Simulation summary

formula  symmetry  theory  E(VB) − E(VB−1) in the spin channel of the valence-band maximum [eV]
potassium cobalt scandium chloride KCo2ScCl8  C2/m  r2SCAN+U+rVV10  0.04